Calculated properties

We ran HSE06 on Cs3Ca2Cl7 [I4/mmm] and found that its theoretical E$_{gap}$ is 6.51 eV.
When MnHf$_{2}$Si$_{2}$ [C2/m] is calculated with r²SCAN, the modulus of elasticity in shear is 96 GPa and the Young's modulus E is 234 GPa.
When Cd2OTe [I-42d] is calculated with AFQMC on cohesion (with the RPA's size correction), the auxiliary-field QMC cohesive energy E$_{coh}$ is 2.62 eV per atom and the correlation fraction of the cohesive energy (E$_{coh}$^corr/E$_{coh}$) is 52 %.
When CuZn2GaTe4 [I-42m] is calculated with r²SCAN, the modulus of elasticity in shear is 27 GPa and the Young's modulus E is 68 GPa.
We ran r²SCAN+rVV10 on NiNd2Sb2 [No. 186] and found that its ρ is 7.49 g/cm3, its E$_{hull}$ (compound itself excluded from the hull) is 39 meV per atom and its density of states at the Fermi level is 0.20 per eV per atom.
When UThC$_{2}$ (10$\bar{1}$7) [R$\bar{3}$m] is calculated with r²SCAN, the WF is 2.55 eV.
We ran r²SCAN+rVV10 on defect chalcopyrite Ga$_{2}$ZnTe$_{4}$ (110) [I$\bar{4}$] (remark: may be polar) and found that its surface energy is 0.56 J/m^2.
We ran r²SCAN on CdRh$_{2}$Fe [Fm$\bar{3}$m] and found that its V/N is 14.8 Å3/atom.
When HgMg$_{4}$O$_{5}$ [C2/m] is calculated with r²SCAN, the incompressibility is 153 GPa.
We ran r²SCAN+U on V$_{7}$O$_{13}$ [P1] and found that its net spin moment is 0.45 μ_B/atom.
We ran SCAN on MgO [Fm-3m] and found that its ρ is 3.65 g/cm3. Measurements on it find a density of 3.58 g/cm³ (Irtran 5).
When ZnCd$_{4}$Te$_{5}$ [I$\bar{4}$] is calculated with G₀W₀@r²SCAN (with r²SCAN's spin-orbit coupling added), the smallest direct bandgap in single-shot GW (G₀W₀) with spin–orbit effects is 1.63 eV and the smallest vertical gap minus band gap by single-shot GW including spin-orbit effects is 0.00 eV.
We ran r²SCAN on the (001) surface of FeCo5Ga2 [I4/mmm] and found that its surface energy is 2.09 J/m^2.
We ran r²SCAN on Pd$_{3}$Co$_{13}$ [Amm2] and found that its incompressibility is 206 GPa.
When Co$_{10}$Ge$_{3}$O$_{16}$ [R$\bar{3}$m] is calculated with HSE06, the ΔH$_{f}$ is -1.59 eV per atom.
We ran r²SCAN on beta-Mo$_{2}$HfO$_{8}$ [C2/c] and found that its ρ is 5.83 g/cm3, its E$_{hull}$ (compound itself excluded from the hull) is -6 meV per atom and its cohesive energy per atom is 6.22 eV per atom.